DFT-r2SCAN predicts that Mg3Sb2As2P2 in Cmm2, #35 (-0.5% uniaxial deformation along [010]) has a lattice constant a of 8.724 Å, a lattice constant b of 8.815 Å, a lattice constant c of 6.244 Å, a density of 3.653 g/cm³, a mean distance to the nearest neighbour of 2.654 Å and a shortest distance from As to its first shell of neighbours of 2.690 Å.